Q: What does optB86b-vdW give for TaI4Br [C2/m] (anion: I)?
A: The hydrolysis energy (forming HI) is 0.17 eV per H₂O.